Computed values

compound, space group, system, theory, calculated bandgap energy [eV]
InGaAsSb, P4/mmm, at 0.5 GPa, HSE, 0.00
ordered Rb0.5Li1.5S, C2/m, -, GGA-PBEsol, 3.07